DFT results

With r2SCAN+U, we obtain for GaCu$_2$La$_3$O$_9$ in No. 165 a density of 7.19 g/cm³ and an energy above competing phases of 27 meV/atom. Calculations on ScKTe$_2$ in No. 166 with HSE yield a calculated band gap of 1.56 eV.